Task: estimate the DLPNO-CCSD(T)/CBS//B3LYP-D4 plus ωB97M-V/SMD solvation result for the cleavage of the Ge–O bond by HF in water for the GeH₂(SiH₃)-OH cluster model of SiGe (3 further explicit waters, etchant at 1 mol/L, associative path) (remark: this method missed its lab check; the change with temperature is unreliable).
Answer: log10(k_Eyring/s⁻¹) per bond at 80 °C with 1 mol/L etchant -1.1

Q: What does ωB97M-V/C-PCM//B3LYP-D4 give for Al–O bond cleavage in AlF₂(H₂O)-OAl(OH)₂(H₂O) (a cluster model of Al₂O₃) by HF together with H₃O⁺ in aqueous solution (3 further explicit waters, etchant at 1 mol/L, its parts already together, a path on which the metal first binds the new group) (remark: this method missed its lab check; the change with temperature is unreliable; the metal has fewer neighbors than in many solids, so may react far more easily than its film; the metal may hold too few waters; ωB97M-V's barriers on metals are below measured ones; forms with a further bridge, which can be much lower, were left out)?
A: The log10 of the reaction rate per bond in 1/s from the Eyring equation at 80 °C with the preassociated etchant complex at 1 M is 5.6.

Q: What does ωB97M-V/C-PCM//B3LYP-D4 give for the SiH₂-Si + H₂O₂ reaction (aqueous Si-Si oxidation, Si(100) modeled as an edge of the H-terminated Si10 cage) (3 further explicit waters, etchant at 1 mol/L, multistep oxidation) (remark: this method missed its lab check; the change with temperature is unreliable; a lower path may exist)?
A: The log10(k_Eyring/s⁻¹) per bond at 80 °C with 1 mol/L etchant is -9.7.

Task: estimate the r²SCAN-D4/SMD//B3LYP-D4 result for the aqueous cleavage of the Si-O bond of Si(OH)-O at a corner of the prism Si6O9, on the edge between its two triangles, whose other corners bear H (a cluster model of SiO2) by HF (3 further explicit waters, etchant at 1 mol/L, associative path) (remark: this method missed its lab check; the change with temperature is unreliable).
Answer: log10(k_Eyring/s⁻¹) per bond at 80 °C with 1 mol/L etchant 2.5

Task: estimate the PBE0-D3(BJ)/SMD//B3LYP-D4 result for the reaction of H₃O⁺(aq) with the SiO₂ model cluster Si(OH)₃-OSiH₃ that hydrolyzes the Si–O bond (2 further explicit waters, etchant at 1 mol/L, associative path) (remark: this method missed its lab check; the change with temperature is unreliable; probably too high, as the hydronium must stay beside the bond).
Answer: log10(k_Eyring/s⁻¹) per bond at 80 °C with 1 mol/L etchant -0.7 and log10(k_Eyring/s⁻¹) per bond at 160 °C with 1 mol/L etchant 0.2

Task: estimate the ωB97M-V/C-PCM//B3LYP-D4 result for the aqueous cleavage of the Si-O bond of Si(OH)3-OCH3 (a cluster model of deposited SiO2) by water (3 further explicit waters, in pure water, associative path) (remark: this method missed its lab check; the change with temperature is unreliable).
Answer: log₁₀(k_TST/s⁻¹) per bond (pure H₂O, 80 °C) -3.2 and log₁₀(k_TST/s⁻¹) per bond (pure H₂O, 160 °C) -2.0

Task: estimate the ωB97M-V/C-PCM//B3LYP-D4 result for H₂F₃⁻-mediated Si–Ge bond scission in the SiGe model cluster SiH₂(GeH₃)-GeH₃ in water (3 further explicit waters, etchant at 1 mol/L, associative path) (remark: this method missed its lab check; the change with temperature is unreliable; ωB97M-V's barriers for Ge and SiGe are far above those from measured etch rates).
Answer: log10(k_Eyring/s⁻¹) per bond at 80 °C with 1 mol/L etchant -2.4

Task: estimate the r²SCAN-D4/SMD//B3LYP-D4 result for the aqueous cleavage of the Si-O bond of Si(OH)3-OCH3 (a cluster model of deposited SiO2) by OH⁻ (3 further explicit waters, etchant at 1 mol/L, associative path) (remark: this method missed its lab check; the change with temperature is unreliable).
Answer: log10(k_Eyring/s⁻¹) per bond at 80 °C with 1 mol/L etchant 5.6